First-principles data

Within PET-OMAD-S (machine-learned potential), trigonal Ta₅MoHf₄Si₆ (space group P3) is found to have an enthalpy of formation of -0.67 eV/atom.
Within optB88-vdW, tetragonal In₂Pd₈Se (space group P4/mmm) (+6.75% shear strain between [100] and [001]) is found to have a calculated band gap E_g of 0.00 eV.
trigonal PtSiCSn (space group P3m1) (+1.5% biaxial strain in the (0001) plane, other dimensions held) was studied in rev-vdW-DF2, where its mean distance to the closest neighbouring atom equals 2.154 Å, its shortest Sn–neighbor distance in the first coordination shell equals 2.167 Å and its distance from tin to the furthest atom in its first coordination sphere equals 2.237 Å.
orthorhombic Co₅Fe₃ (space group Pmm2) (-0.8% biaxial strain in the (010) plane) was studied in DFT-PBEsol (remark: doubtful), where its unit-cell edge length a equals 2.418 Å, its length of lattice vector b equals 7.873 Å, its unit-cell edge length c equals 4.191 Å, its ρ_calc equals 9.620 g/cm^3, its mean distance to the closest neighbouring atom equals 2.401 Å and its shortest Co–neighbor distance in the first coordination shell equals 2.391 Å.
Within DFT (r2SCAN), MoVS2Se2 (space group P3m1) (remark: doubtful: it includes the strain energy of another functional's geometry) is found to have an enthalpy of formation of -0.87 eV/atom.
rhombohedral GaAuC₂O₆ (space group R3̄) was studied in DFT (LDA), where its CBM effective mass equals 0.79 m_e.
trigonal CrW₂O₉ (space group P3̄m1) (on the lattice of W2MoO9) was studied in DFT-PBEsol, where its mean distance to the closest neighbouring atom equals 1.880 Å and its average distance from the Cr site to its 6 nearest neighbors equals 1.845 Å.
MgScGaO4 (space group R3m) (-0.8% biaxial strain in the (0001) plane) was studied in DFT (LDA), where its CBM effective mass equals 0.41 m_e.